Calculated properties

TaCuGe2 [No. 129] / r2SCAN meta-GGA / calculated band gap: 0.00 eV
C6H6ClN5 [No. 4] / r2SCAN+rVV10 / calculated band gap: 3.04 eV